reaction [Zn(H$_{2}$O)$_{6}$]²⁺ + NO$_{2}$⁻ ⇌ [Zn(NO$_{2}$)(H$_{2}$O)$_{4}$]⁺ + 2 H$_{2}$O in aqueous solution, ligand, in any protonation state: nitrite / PBE0-D3(BJ)/SMD//B3LYP-D4 with no outer waters (remark: the same calculation in ωB97M-V/SMD missed its lab check; the method's mean absolute error on like measurements is 8.8 log units) / log10 of the association constant at 25 °C 4.7
amorphous mixed oxide of indium, gallium and zinc in the atomic proportions 1:3:6, In atom (with a share of the trapped electrons; neighbours O at 2.07, 2.14 and 2.23 Å; nearest metal Zn at 2.59 Å; 2.91 Å from the defect) at interstitial H (charge -1; as a hydroxyl; nearest metals Zn at 2.4 Å, Zn at 2.7 Å, In at 2.7 Å, In at 2.7 Å and In at 2.8 Å) / r2SCAN ΔSCF (remark: not checked against measurements; a learned potential made the glass; metals trap two of the electrons, and in HSE06 such forms are almost never as stable as charge +1; includes a lasting rearrangement of the glass; without the cell's charged background, about 0.2 eV higher per unit of positive charge) / In 3d core-level binding energy shift relative to the In average in the defect-free film -0.02 eV
HfZrO4 (Pc), La on Hf's site, polar orthorhombic phase, Hf and Zr in alternate (001) planes, charge +2, spin 3/2, about C1 symmetry, nucleus: Zr with 7 O at 2.03 to 2.28 Å, 7.65 Å from the atom with the most spin / HSE06 (remark: a lower, rearranged state exists; the defect's images may have set the spin's place; the isotropic part is numerically unsure by about 3 MHz; the isotropic part lacks core polarization) / A(⁹¹Zr) principal value (smallest in magnitude) -2.96 MHz / intermediate-magnitude principal value of the ⁹¹Zr hyperfine tensor -3.02 MHz / ⁹¹Zr hyperfine interaction tensor eigenvalue of greatest magnitude -8.51 MHz
IrBr⁺ formation from gas-phase IrClBr (e⁻ + IrClBr → IrBr⁺ + Cl + 2e⁻) / CCSD(T)//ωB97X-D3(BJ) (remark: not checked against measurements) / thermochemical threshold at 0 K 12.72 eV
hydrolytic cleavage of the Si–Br bond in SiH$_{3}$-Br in liquid water, 3 additional explicit water molecules, pure water, associative mechanism / r2SCAN-D4/SMD//B3LYP-D4 (remark: this method missed its lab check; rough, as its top isn't a saddle) / ΔG‡(25 °C, largest rise from reactants or any earlier minimum) 20.6 kJ mol⁻¹ / log₁₀(k$_{TST}$/s⁻¹) per bond (pure H₂O, 25 °C) 9.2
amorphous SiO$_{2}$ surface with an OH density of 4.1 nm⁻², tetrakis(dimethylamido)hafnium adsorbed on a full inhibitor layer of dichlorodimethylsilane (bound by SiMe2Cl2 + H* → SiC2H6Cl* + HCl; 2.8 per nm²), less one molecule per cell,, simulation cell cross-section 1.45 nm² / r2SCAN+rVV10 (remark: not checked against measurements; one patch of a glass that a learned potential made; the slab has a lower form) / adsorption energy for molecular (undissociated) adsorption, negative if favourable -0.81 eV
the gas-phase dissociation CuH(vtms) → CuH + SiMe3(vinyl), vtms: vinyltrimethylsilane / B2GP-PLYP-D3(BJ)//ωB97X-D3(BJ) (remark: not checked against measurements) / bond dissociation energy (BDE) at 0 K 1.37 eV
Re interstitial in a-TiN, initially placed in the largest voids and relaxed, averaged over sites / r²SCAN (remark: this method missed its lab check; a learned potential made the glass; the glass settled further at some sites; some hops don't start from their lowest state; single hops understate the barrier to diffusion) / lowest single-hop migration barrier 2.37 eV / solution energy at the saddle point of the lowest-barrier hop, relative to bulk Re 3.91 eV
clean (111) surface of iridium, C atom (in C4H10NSi; bonded to 2 H, N and C; one of 2 alike) of reacted SiH3(NEt2) (split into C4H10NSi (on Ir) and 3 × H (on Ir)), adsorbed at an areal density of 0.98/nm² / r2SCAN ΔSCF on r2SCAN+rVV10 geometries (remark: not checked against measurements; other products may be lower; the hole is probably overscreened in this small cell; a charge-transfer final state, so the main line may lie higher) / core-level C 1s binding-energy shift (relative to C bonded to 2 H, N and C in gaseous SiH3(NEt2), after adding the adsorbate-free surface's work function) -0.22 eV / final-state (screening) part of the C 1s shift (relative to C bonded to 2 H, N and C in gaseous SiH3(NEt2), after adding the adsorbate-free surface's work function) -1.58 eV
reactant complex (RC) for the ligand-exchange reaction TaCl$_{5}$ + SiH(CH$_{3}$)$_{3}$ → TaHCl$_{4}$ + SiCl(CH$_{3}$)$_{3}$ in the gas phase, singlet spin state / PW6B95-D3(BJ)//ωB97X-D3(BJ) (remark: not checked against measurements) / 298 K enthalpy referenced to the isolated reactants -49.6 kJ mol⁻¹
S–Cr pair (neutral atoms, isolated), spin-polarized (unrestricted), lowest state found / scalar-relativistic r2SCAN / expectation value of the S² operator with the atoms 1.8 Å apart 6.15 / expectation value of the S² operator with the atoms 2 Å apart 6.34
polar orthorhombic ZrO$_{2}$ (space group 29) with cation-site Bi at 18.8% and compensating O vacancies on 4.69% of the O sublattice, σ = 0, single SQS configuration, Zr$_{26}$Bi$_{6}$O$_{61}$ / r2SCAN+rVV10 (remark: not checked against measurements; a more distorted form of the stress-free polar phase is lower) / a 5.363 Å / cell length b 5.135 Å / unit-cell parameter c 5.161 Å
InGaZnO4 (P2/m), interstitial H next to interstitial O, with its cations ordered, in its lowest form at each charge / HSE06 (remark: the pair may not be bound; not checked against measurements) / relaxation volume (charge state +2, electron reservoir at the VBM) 23.2 Å^3 / relaxation volume (charge state +2, electron reservoir at the CBM) 30.6 Å^3
O vacancy filled by one H in amorphous In-Ga-Zn oxide, In:Ga:Zn atomic ratio 2:1:1 / DD-PBE0 (remark: a learned potential made the glass; not checked against measurements) / site-to-site standard deviation of the H incorporation energy into the vacancy from H$_{2}$ gas, per H, q = 0 (empty) and q = +1 (filled), E$_{F}$ at the CBM 0.34 eV / site-to-site standard deviation of the H incorporation energy into the vacancy from H$_{2}$ gas, per H, q = +2 (empty) and q = +1 (filled), E$_{F}$ at the CBM 0.39 eV
the reaction 11 Al3Ti(s) + Ti(CH3)2Cp2(g) → 12 TiC(s) + 33 Al(s) + 8 H2(g) / RPBE//rev-vdW-DF2 (remark: this method missed its lab check, putting depositions too far uphill) / electronic energy change of the reaction, ΔE 0.05 eV / ΔG$_{rxn}$ (200 °C, each gas at 1 bar) -6.24 eV / ΔG$_{rxn}$ (300 °C, each gas at 1 bar) -7.14 eV / ΔG$_{rxn}$ (400 °C, each gas at 1 bar) -8.06 eV
Ti-substituted Pca2₁ HfO$_{2}$, 3.12% of cation sites, σ = 0, single SQS configuration, Hf$_{31}$TiO$_{64}$ / HSE06 (remark: not checked against measurements) / theoretical band gap (counting any defect levels) 4.8 eV
gas-phase dissociative electron attachment e⁻ + HMe-amd → CH3NC(CH3)NH + CH3⁻, parent molecule: N,N'-dimethylacetamidine / CCSD(T)//ωB97X-D3(BJ) (remark: not checked against measurements) / thermochemical threshold at 0 K 3.28 eV
adsorbed CH$_{3}$C(CH$_{2}$)(CH$_{3}$)N on Mo(110) / rev-vdW-DF2 / minimum bond length from adsorbed-species carbon to surface molybdenum 2.30 Å / minimum bond length from adsorbed-species hydrogen to surface molybdenum 2.08 Å / minimum bond length from adsorbed-species nitrogen to surface molybdenum 2.06 Å / longest C-C bond length in the adsorbate 1.56 Å / internal C-N bond length of the adsorbate 1.49 Å
Ce-substituted wurtzite Zn$_{0.67}$Mg$_{0.33}$O (cation-site fraction 2.08%) with compensating cation vacancies (cation-site fraction 2.08%), cell and ions relaxed to zero stress, one Zn$_{30}$Mg$_{16}$CeO$_{48}$ SQS cell, single ferroelectric domain / PBEsol (remark: the same calculation in r2SCAN+rVV10 missed its lab check) / d33 14.7 pm/V / d31 -6.5 pm/V / d15 -10.5 pm/V / thin-film piezoelectric coefficient d33,f along c, substrate-clamped 8.06 pm/V
Ca substituting for Hf paired with an O vacancy at the 180° domain wall on (010) in polar orthorhombic (Pca2₁) Hf$_{0.5}$Zr$_{0.5}$O$_{2}$, with the tetragonal pattern reversed and the polar layers in register, which is locally Pbca, cations ordered in planes that alternate along c, charge 0, defect at (0, 0, 0) and (0.25, -0.25, 0.25) of the non-polar parent's cell, 3-fold O site, one defect per 53 Å² of wall / HSE06 on r2SCAN+rVV10 geometries (remark: not checked against measurements) / E$_{b}$ to the domain wall (positive if attractive) 0.085 eV / magnitude of the energy change of the defect from one domain to the other 0.000 eV
hexagonal La$_{2}$O$_{3}$ (P$\bar{3}$m1), Si$_\text{La}$ defect / DD-RSH-CAM (remark: this charge state isn't settled) / nearest-neighbour Si–O distance, charge state +1 1.63 Å / Si displacement from the ideal lattice site, charge state +1 0.91 Å / nearest-neighbour Si–O distance, charge state -1 1.71 Å / Si displacement from the ideal lattice site, charge state -1 0.98 Å
tetragonal CuAl$_{2}$ (I4/mcm), argon diffusing interstitially / PBEsol on rescaled r2SCAN geometries (remark: not checked against measurements; the small cell strains the interstitial, raising its energy; the small cell strains the saddle, raising its energy) / diffusion barrier along [001] without ZPE correction 0.08 eV / diffusion barrier along [001] with r2SCAN zero-point correction 0.07 eV
polar orthorhombic HfO$_{2}$ (space group 29) with cation-site Ni at 3.12% and compensating O vacancies on 1.56% of the O sublattice, σ = 0, Hf$_{31}$NiO$_{63}$ SQS (one configuration), homogeneous P reversal through P4_2/nmc / LDA (remark: the same calculation in r2SCAN+rVV10 missed its lab check; the tetragonal structure is distorted; real films switch at far lower fields) / theoretical intrinsic coercivity from the steepest slope of the polarization-reversal path, forward 25.6 MV/cm / E$_{c}$ (intrinsic, max. path slope, backward) 13.2 MV/cm
amorphous In-Zn oxide (In:Zn = 2:1), O atom (bonded to 3 In and 1 Zn at 1.95 to 2.55 Å), defect-free, quenched sample 2 / LAK on r2SCAN geometries (remark: such values missed their lab check; a learned potential made the glass) / C_Q(¹⁷O) 2.38 MHz